Calculated properties

Formula	Space group	Method	K0 [GPa]
YSc3In2N6	Pmmm	MACE-MPA-0 (machine-learned potential)	178
Cu12Sn2SiGe	Fmm2	PET-MAD-S 1.6 (machine-learned potential)	120
TaMoN2	Pmm2	PET-OMAD-S (machine-learned potential)	330
InGaAl2As2Sb2	Pm	r²SCAN	57
ThAsTe	P4/nmm	GGA-PBEsol	85
A15 Nb3Ir	-	PET-OMat-S (machine-learned potential)	215
ordered In0.5Ga0.5Se	P-3m1	PET-MAD-S 1.6+D3(BJ) (machine-learned potential)	31
ScZrRu3Ni3	P-4m2	MACE-MPA-0 (machine-learned potential)	165
InGaSSe	Cm	PET-OMAD-S+D3(BJ) (machine-learned potential)	38
Fe3Co2Al	P4/mmm	GGA-PBEsol	193
ordered NiAl0.5In2.5	P2/m	PET-OMat-S (machine-learned potential)	50
CoNiCu	Imm2	EAM (force field)	162
InAlGa4N6	Cm	PET-MAD-S 1.6 (machine-learned potential)	184
Ta3Zr2NbSn2	Pm	PET-MAD-S 1.6 (machine-learned potential)	129
ordered Hg0.5Zn0.5Se	P63mc	PET-OMAD-S (machine-learned potential)	55
La2NiSnO6	P21/c	CHGNet 0.3.0 (machine-learned potential)	115